Co2As2O5 (space group P-1, No. 2) by r²SCAN+U → E_f -1.35 eV/atom
gamma-PbGe4O9 by DFT-r2SCAN → E_f -1.74 eV/atom
Nb-1212 (NbCu2GdSr2O8) (space group I4/mcm, No. 140) by r²SCAN+U → E_f -2.67 eV/atom
TlSe-type In0.5Ga0.5Se by r²SCAN+rVV10 → E_f -0.58 eV/atom
Al2GeO5 (space group I4_1/amd, No. 141) by DFT-r2SCAN → E_f -2.68 eV/atom
Hf3ZrN (space group Cm) by r²SCAN+rVV10 → E_f -0.84 eV/atom
Mg2IrIn (space group P63/mmc) by DFT-r2SCAN → E_f -0.38 eV/atom
ZnCrO4 (space group Cmcm) by DFT-r2SCAN → E_f -1.77 eV/atom
InFe7N2 (space group Fm-3m, No. 225) by DFT-r2SCAN → E_f 0.00 eV/atom
AuPt3 (space group Pm-3m, No. 221) by DFT-r2SCAN → E_f 0.05 eV/atom
MgSc2N (space group Pmmn, No. 59) by DFT-r2SCAN → E_f -1.09 eV/atom
BiSc3Te2 (space group P-3m1) by r²SCAN+rVV10 → E_f -1.15 eV/atom
kagome SnFe (space group P6/mmm, No. 191) by DFT-r2SCAN → E_f 0.07 eV/atom
ordered Hg0.5Zn0.5SnAs2 (space group I-4, No. 82) by r²SCAN+rVV10 → E_f -0.14 eV/atom
LiLa(CN2)2 (space group P21/m) by r²SCAN+rVV10 → E_f -0.91 eV/atom
TiRb2TeO6 (space group R3, No. 146) by DFT-r2SCAN → E_f -2.10 eV/atom